Simulation summary

We ran HSE06 on r2SCAN geometries on an O atom (bonded to 1 In and 2 Ga; to 2 In and 2 Ga without the defect; 3.72 Å from the defect) at an O vacancy with one H 2.6 Å away (charge -1; as H on metal; the missing O was bonded to 2 In and 1 Zn; the metals nearest to the vacant site are In at 1.5 Å, In at 1.9 Å, Zn at 3.3 Å, Zn at 3.4 Å and Zn at 3.5 Å) in amorphous InGaZnO$_4$ with a low mass density of 5.53 g cm⁻³ (remark: such values missed their lab check; a learned potential made the glass; the structure isn't a minimum in HSE06; metals trap two of the electrons, and in HSE06 such forms are almost never as stable as charge +1) and found that its C_Q (e²qQ/h) of ¹⁷O is 3.44 MHz.